Calculated properties

[HSE06 on r2SCAN geometries] Si-doped InAs (F-43m, 6.6×10²⁰ cm⁻³, 3.7% of In sites substituted), ordered neutral dopants, r2SCAN+rVV10 lattice parameters of the pristine host, spin-orbit coupling neglected (remark: this method missed its lab check; the sampled k-points may miss some valleys): optical effective mass of electrons m*_opt = 0.245 m0, ħω_p = 1.92 eV
[LAK on r2SCAN geometries] 3C-SiC:Te (F-43m, [Te] = 1.5×10²¹ cm⁻³, 3.12% of C sites), periodically repeated neutral dopants, lattice constants fixed at the undoped r2SCAN values, no SOC (remark: the same calculation in HSE06 missed its lab check; the mass is rough, as the band is strongly mixed): optical effective mass of electrons m*_opt = 0.417 m0, ħω_p = 3.16 eV
[LAK on r2SCAN geometries] In2O3:Nb (Ia-3, [Nb] = 9.5×10²⁰ cm⁻³, 3.12% of In sites), neutral dopant in a periodic supercell, site coordinated by 6 O, undoped r2SCAN lattice parameters, site symmetry 2, without SOC (remark: the same calculation in HSE06 missed its lab check; another form is close in energy, and other methods may prefer it; the mass is rough, as the band is strongly mixed): optical effective mass of electrons m*_opt = 0.692 m0, ħω_p = 1.95 eV
[r2SCAN meta-GGA] N-doped 4H-SiC (P6₃mc, 1.56% of C sites substituted, 7.6×10²⁰ cm⁻³), dopants: neutral and periodic, site: quasi-cubic, neighbors: 4 Si, lattice: undoped r2SCAN, site symmetry: 3m, SOC: off (remark: the same calculation in HSE06 missed its lab check; another form is close in energy, and other methods may prefer it): optical effective mass of electrons m*_opt = 0.422 m0, ħω_p = 1.57 eV